At the ωB97M-V//ωB97X-D3(BJ) level, the breakup of free CHCl₂Br⁻ (a cluster of weakly interacting fragments) into the CHClBr⁻ anion and neutral Cl (remark: not checked against measurements) shows a dissociation energy (T = 0 K) of 2.93 eV. At the ωB97M-V//ωB97X-D3(BJ) level, the unimolecular decomposition of the free HfCl₄(CO) cation to Cl + HfCl₃(CO)⁺ (remark: not checked against measurements) shows a dissociation energy (T = 0 K) of 1.22 eV. At the ωB97M-V//ωB97X-D3(BJ) level, the gas-phase dissociation Ir(cod)⁺ → Ir + cod⁺ (cod: 1,5-cyclooctadiene) (remark: not checked against measurements; includes a large, rough spin-orbit shift) shows a dissociation energy (T = 0 K) of 5.68 eV. At the ωB97M-V//ωB97X-D3(BJ) level, the gas-phase dissociation SiMe2Et⁺ → SiMe2⁺ + C2H5 (remark: not checked against measurements) shows a dissociation energy (T = 0 K) of 4.15 eV. At the ωB97M-V//ωB97X-D3(BJ) level, the Rh(NO)⁻ + CO dissociation channel of gas-phase Rh(CO)(NO)⁻ (remark: not checked against measurements; the double hybrid and the other functionals disagree; spin-contaminated) shows a dissociation energy (T = 0 K) of 2.07 eV. According to ωB97M-V//ωB97X-D3(BJ), the gas-phase dissociation Ni(CO)2(PMe3)⁻ → Ni(CO)2⁻ + PMe3 (remark: not checked against measurements; the double hybrid and the other functionals disagree) has a dissociation energy (T = 0 K) of 1.27 eV. According to ωB97M-V//ωB97X-D3(BJ), the gas-phase dissociation P(vinyl)3⁺ → P(vinyl)2⁺ + C2H3 (remark: not checked against measurements) has a dissociation energy (T = 0 K) of 2.90 eV. According to ωB97M-V//ωB97X-D3(BJ), the gas-phase reaction In(O)H⁻ → InH⁻ + O (remark: not checked against measurements) has a dissociation energy (T = 0 K) of 3.93 eV. At the ωB97M-V//ωB97X-D3(BJ) level, anion dissociation (GeH₂(CF₃)⁻ → GeH(CF₃) + H⁻, gas phase) (remark: not checked against measurements) shows a dissociation energy (T = 0 K) of 3.93 eV. At the ωB97M-V//ωB97X-D3(BJ) level, the (CF₃)₂CFCO + C₂F₅⁺ product channel in the gas-phase dissociation of C₆F₁₂O⁺ (parent molecule: perfluoro(2-methyl-3-pentanone)) (remark: not checked against measurements) shows a dissociation energy (T = 0 K) of 1.42 eV. At the ωB97M-V//ωB97X-D3(BJ) level, anion dissociation (YCl₃(AsH₃)⁻ → YCl₂(AsH₃) + Cl⁻, gas phase) (remark: not checked against measurements) shows a dissociation energy (T = 0 K) of 3.11 eV. According to ωB97M-V//ωB97X-D3(BJ), the gas-phase dissociation TaCl5(AsH3)⁺ (in loosely held pieces) → TaCl4(AsH3)⁺ + Cl (remark: not checked against measurements; DFT may falsely share the charge between the ion's pieces) has a dissociation energy (T = 0 K) of 1.24 eV. According to ωB97M-V//ωB97X-D3(BJ), the gas-phase dissociation Al(O2CH)⁺ → Al + O2CH⁺ (rearranged) (remark: not checked against measurements) has a dissociation energy (T = 0 K) of 4.60 eV. According to ωB97M-V//ωB97X-D3(BJ), the gas-phase dissociation CI4⁻ → CI3 + I⁻ (remark: not checked against measurements) has a dissociation energy (T = 0 K) of 0.69 eV. According to ωB97M-V//ωB97X-D3(BJ), the gas-phase dissociation NHSiMe3⁺ (rearranged) → (CH3)2SiNH⁺ + CH3 (parent molecule: trimethylsilylaminyl radical) (remark: not checked against measurements) has a dissociation energy (T = 0 K) of 4.45 eV. At the ωB97M-V//ωB97X-D3(BJ) level, the gas-phase dissociation Ni(CO)2(SMe2)⁺ → Ni(CO)2 + Me2S⁺ (remark: not checked against measurements; the double hybrid and the other functionals disagree) shows a dissociation energy (T = 0 K) of 3.09 eV. At the ωB97M-V//ωB97X-D3(BJ) level, the gas-phase dissociation Hf(NH2)2(NMe2)⁺ → Hf(NH2)(NMe2) + NH2⁺ (remark: not checked against measurements) shows a dissociation energy (T = 0 K) of 9.79 eV. According to ωB97M-V//ωB97X-D3(BJ), the SiF₃ + NCO⁺ product channel in the gas-phase dissociation of SiF₃(NCO)⁺ (remark: not checked against measurements) has a dissociation energy (T = 0 K) of 5.33 eV. According to ωB97M-V//ωB97X-D3(BJ), the gas-phase dissociation AlMe(nPr)⁻ → Al(nPr) + CH3⁻ (remark: not checked against measurements) has a dissociation energy (T = 0 K) of 2.78 eV. At the ωB97M-V//ωB97X-D3(BJ) level, the gas-phase dissociation MoO2Cl(NH2)⁻ → MoO2Cl⁻ + NH2 (remark: not checked against measurements; a structure keeps a stray imaginary mode; a ground state's spin is unsure) shows a dissociation energy (T = 0 K) of 3.27 eV. According to ωB97M-V//ωB97X-D3(BJ), the gas-phase dissociation SnMe2I2⁻ → SnMe2I⁻ + I (remark: not checked against measurements) has a dissociation energy (T = 0 K) of 1.84 eV. According to ωB97M-V//ωB97X-D3(BJ), SiBrI₃⁺(g) dissociating from its rearranged geometry to SiBrI₂⁺(g) and I(g) (remark: not checked against measurements) has a dissociation energy (T = 0 K) of 0.89 eV. According to ωB97M-V//ωB97X-D3(BJ), the unimolecular decomposition of the free PtOBr cation to O + PtBr⁺ (remark: not checked against measurements; unsure, as CCSD(T) disagrees) has a dissociation energy (T = 0 K) of 2.65 eV. At the ωB97M-V//ωB97X-D3(BJ) level, the gas-phase dissociation CF3OCF=CF2⁺ → CF3OCFCF⁺ + F (parent molecule: perfluoro(methyl vinyl ether)) (remark: not checked against measurements; a ground state's spin is unsure) shows a dissociation energy (T = 0 K) of 5.54 eV. At the ωB97M-V//ωB97X-D3(BJ) level, the dissociation of gaseous InHF⁺ into InF and H⁺ (remark: not checked against measurements) shows a dissociation energy (T = 0 K) of 6.51 eV. According to ωB97M-V//ωB97X-D3(BJ), the gas-phase dissociation SnH2(vinyl)⁺ → SnH(vinyl) + H⁺ (remark: not checked against measurements) has a dissociation energy (T = 0 K) of 8.41 eV. At the ωB97M-V//ωB97X-D3(BJ) level, CO elimination from gaseous MoBr(CO)⁺ yielding MoBr⁺ (remark: not checked against measurements) shows a dissociation energy (T = 0 K) of 1.37 eV. According to ωB97M-V//ωB97X-D3(BJ), the gas-phase dissociation Ge(dmamp)⁻ (rearranged) → Ge + dmamp⁻ (dmamp: 1-dimethylamino-2-methyl-2-propoxo) (remark: not checked against measurements; an atom's spin-orbit lowering may be too small) has a dissociation energy (T = 0 K) of 2.43 eV. At the ωB97M-V//ωB97X-D3(BJ) level, the gas-phase dissociation SeMeCl⁻ → SeMe + Cl⁻ (remark: not checked against measurements) shows a dissociation energy (T = 0 K) of 0.46 eV. At the ωB97M-V//ωB97X-D3(BJ) level, the gas-phase dissociation MoO2Cl(OEt)⁻ → MoO2Cl + OEt⁻ (remark: not checked against measurements) shows a dissociation energy (T = 0 K) of 4.59 eV. At the ωB97M-V//ωB97X-D3(BJ) level, the gas-phase dissociation Ge(NH2)4⁺ → Ge(NH2)3 + NH2⁺ (remark: not checked against measurements) shows a dissociation energy (T = 0 K) of 6.29 eV. According to ωB97M-V//ωB97X-D3(BJ), the gas-phase dissociation BCl2(NHMe)⁺ → BCl2⁺ + NHMe (remark: not checked against measurements) has a dissociation energy (T = 0 K) of 3.19 eV.